DFT results

Ca$_2$Mg$_7$NiTe$_9$ (R3m)
functional: r2SCAN+rVV10
shear modulus of elasticity: 29 GPa
elastic modulus: 72 GPa

MgGaI3 (Pnma)
functional: r²SCAN
shear modulus of elasticity: 7 GPa
elastic modulus: 17 GPa

Sr$_2$MgOsSi$_2$ (P4/nmm)
functional: r²SCAN
shear modulus of elasticity: 39 GPa
elastic modulus: 94 GPa

Ca(SCN)2 (C2/c)
functional: r2SCAN+rVV10
shear modulus of elasticity: 21 GPa
elastic modulus: 54 GPa